First-principles data

[DFT-r2SCAN] high-temperature clinoenstatite (MgSiO3), biaxially strained by +3% in the (001) plane (remark: doubtful): elastic strain energy = 11.29 meV atom⁻¹
[MACE-MPA-0 (machine-learned potential)] B2 AlFe, uniaxial strain ∥ [001]: +2%: elastic strain energy = 1.429 meV atom⁻¹, uniaxial stress (tension positive) = 1.791 GPa
[PET-OMAD-S (machine-learned potential)] In5P2As3 [R3m], biaxially strained by +1.5% in the (11-20) plane: elastic strain energy = 4.089 meV atom⁻¹, mean biaxial stress (tension positive) = 1.607 GPa
[EAM (force field)] tetrataenite (FeNi), biaxially strained by -0.5% in the (001) plane: elastic strain energy = 0.219 meV atom⁻¹, mean biaxial stress (tension positive) = -0.634 GPa
[DFT-PBE] SnTi2Pb3O9 [Pm], uniaxial strain ∥ [010]: +1.6%: elastic strain energy = 1.260 meV atom⁻¹, uniaxial stress (tension positive) = 1.722 GPa
[PET-OMat-S (machine-learned potential)] CdHg2Zn3O6 [Cm], +1.5% biaxial strain in the (100) plane: elastic strain energy = 2.201 meV atom⁻¹, mean biaxial stress (tension positive) = 1.575 GPa
[PBE+D3(BJ)] trigonal Se [P3221], -1.6% uniaxial strain along [11-20]: elastic strain energy = 0.524 meV atom⁻¹, uniaxial stress (tension positive) = -0.434 GPa
[DFT-PBEsol] GaB5As6 [Pmm2], -1% uniaxial strain along [001]: elastic strain energy = 1.009 meV atom⁻¹, uniaxial stress (tension positive) = -1.985 GPa
[rev-vdW-DF2] HfWS4 [P-6m2], (0001) biaxial strain, ε∥ = +1.6%, ε⊥ = 0: elastic strain energy = 7.103 meV atom⁻¹, mean biaxial stress (tension positive) = 3.675 GPa
[DFT-PBE] AlGaP2 [R3m], biaxially strained by +1.2% in the (0001) plane: elastic strain energy = 3.434 meV atom⁻¹, mean biaxial stress (tension positive) = 2.123 GPa
[DFT-r2SCAN] CoFe2O4 [Fd-3m], -3% biaxial strain in the (001) plane (remark: doubtful): elastic strain energy = 13.66 meV atom⁻¹, mean biaxial stress (tension positive) = -6.806 GPa
[DFT-PBEsol] 6H-MgRbF3, biaxially strained by +1.2% in the (0001) plane: elastic strain energy = 0.996 meV atom⁻¹, mean biaxial stress (tension positive) = 1.414 GPa
[PET-MAD-S 1.6 (machine-learned potential)] InGa2Al2Sb5 [R3m], +1% biaxial strain in the (0001) plane: elastic strain energy = 1.876 meV atom⁻¹, mean biaxial stress (tension positive) = 0.993 GPa
[CHGNet 0.3.0 (machine-learned potential)] Nb2SrBaO6 [Fm-3m], (001) biaxial strain, ε∥ = +1.5%, ε⊥ = 0: elastic strain energy = 6.663 meV atom⁻¹, mean biaxial stress (tension positive) = 4.931 GPa
[PET-OMAD-S (machine-learned potential)] AlInCu2Te4 [I-4], +2.4% strain along [110], no Poisson relaxation: elastic strain energy = 4.144 meV atom⁻¹, uniaxial stress (tension positive) = 1.927 GPa
[EAM (force field)] MoTi [Cmmm], biaxially strained by -1% in the (001) plane (remark: doubtful: it relaxed to a cell whose proportions differ from the given one's by over 8%): elastic strain energy = 3.588 meV atom⁻¹, mean biaxial stress (tension positive) = -3.538 GPa